Computed values

r2SCAN shifted to the HSE06 gap run on monoclinic Pb₂CaAs₂O₆ (space group C2/m) finished: onset of direct absorption at 1 per μm = 3.05 eV, theoretical onset above band gap = 0.18 eV, onset of direct absorption at 10 per μm = 3.78 eV, direct absorption at 589 nm = 0.00 per μm, efficiency of an ideal solar cell 0.5 μm thick by direct absorption = 4.1 %
DFT-r2SCAN run on Cu2MgO4 (space group Cmcm) finished: magnetic moment = 0.00 μB/atom